Simulation summary

Q: What does PBEsol ΔSCF on r²SCAN geometries give for Mg on Ga's site next to O on As's site in zinc-blende GaAs in F-43m (charge -2, atom: As with 3 Ga at 2.42 to 2.44 Å and 1 Mg at 2.69 Å, 2.7 Å from the defect) (remark: such values missed their lab check; one k-point can split like atoms by about 0.3 eV)?
A: The change in arsenic 3d binding energy from its perfect-crystal value is -0.81 eV.